Calculated properties

DFT-r2SCAN predicts that substitutional Ta at the Al site of the Σ5 (310)[001] symmetric tilt grain boundary in CsCl-type RhAl (Al substitutional site, 1.9 Å off the boundary plane, 1 solute/0.84 nm²) (remark: not checked against measurements) has an E_seg vs. substitutional solute in bulk RhAl (E_seg < 0: segregation favored) of -0.94 eV.